DFT results

[ωB97M-V/SMD//B3LYP-D4 with no outer waters] aqueous [Ce(C4H5NO4)(H2O)6]⁺, tricapped trigonal prismatic, doublet, ligand bound by 1 amine N and 2 carboxyl O; ligand, in any protonation state: L-aspartate: lowest Wiberg bond order from Ce to the ligand's carboxyl O = 0.42, highest Wiberg bond order from Ce to the ligand's carboxyl O = 0.46, Wiberg bond order from Ce to the ligand's amine N = 0.34, lowest Wiberg bond order from Ce to water = 0.24, highest Wiberg bond order from Ce to water = 0.28